Simulation summary

r2SCAN+rVV10 run on Ta2MgS4 (P-3m1, trigonal) finished: net magnetic moment μ = 0.0 μ_B/atom